Simulation summary

When an O atom (bonded to 1 In and 3 Zn; 2.65 Å from the defect) at an O vacancy holding one H (charge -1; as H on metal; the missing O was bonded to 1 In and 3 Zn; nearest metals Zn at 1.7 Å, Zn at 1.9 Å, Zn at 2.6 Å, In at 3.1 Å and Ga at 3.3 Å) in InGaZnO4 (amorphous) is calculated with r²SCAN (remark: such values missed their lab check; a learned potential made the glass; metals trap two of the electrons, and in HSE06 such forms are almost never as stable as charge +1), the C_Q(¹⁷O) is -1.58 MHz and the electric-field-gradient (EFG) asymmetry η is 0.50. When trimethyl(pyrrolidino)silane adsorbed on amorphous SiO2 with 4.1 F per nm² (coverage 0.69 per nm², intact) is calculated with r2SCAN+rVV10 (remark: not checked against measurements; one small patch, and a learned potential made the glass; the surface is metastable, as it has a lower form), the adsorption energy (negative if bound) is -0.68 eV. When O3 on am-HfO2 with a surface OH concentration of 6.7×10¹⁴ cm⁻² (coverage 0.84 per nm², intact) is calculated with r2SCAN+rVV10 (remark: not checked against measurements; the gap nearly closes, so it's sensitive to the cell and method; one small patch, and a learned potential made the glass), the adsorption energy (negative if bound) is -0.91 eV. We ran r2SCAN+rVV10//rev-vdW-DF2 on the elementary step MoO(C2H5)Cl3* + * → MoOCl3* + C2H5* on Mo(110) (remark: the same calculation in rev-vdW-DF2 missed its lab check; only an estimate, as no saddle converged) and found that its energy barrier for the surface reaction from the adsorbed initial state is 0.26 eV. We ran r2SCAN+rVV10 on the etch step (*Si)2(*SiH)Si(OH) + OH(g) → Si-O-Si, with the radical bridging the two atoms whose bond has parted (OH• breaking the Si-Si dimer bond) on Si(100)-(2×1), with one H on each dimer atom (1.18 nm² cell) (remark: not checked against measurements; its electronic state is in doubt) and found that its reaction energy with the separated reactants as the zero of energy is -2.84 eV. We ran optB88-vdW on rev-vdW-DF2 geometries on an ordered monolayer of the phosphonic acid C4H11O3P (R-PO(OH)2 → RPO3* + H2, R = butyl) on bare Ru(0001) (3.97 molecules per nm², 1 per cell) (remark: not checked against measurements; noisy by about 0.05 eV) and found that its surface work function prior to functionalisation is 5.32 eV.